Computed values

| Crystal | Space group | Functional | ΔHf [eV/atom] |
|---|---|---|---|
| SrBeSi | P63/mmc | r²SCAN | -0.33 |